DFT results

Crystal; Space group; Case; Theory; Remark; Acceptor ionization energy [eV]; Deepest defect transition level, from the nearer of the VBM and CBM [eV]
SnCdCu2SeS3; Cm; P_i; a hydrogen-like model (on r²SCAN's band mass); a hydrogen-like estimate; 0.06; 0.06